Simulation summary

[r²SCAN] Ba6Sr4V6O25 (10-10) (P3, #143) (remark: perhaps lowered by a distortion): γ_surf = 0.67 J/m²
[r²SCAN] BaTi6O12 (R-3): net magnetic moment μ = 0.00 μB/atom
[r²SCAN] Ba4AgCu3S4F4 (100) (P4/nmm, #129): γ_surf = 0.58 J/m²
[HSE06] Mg3Ga10Sn3P16 (P-43n): calculated bandgap = 2.17 eV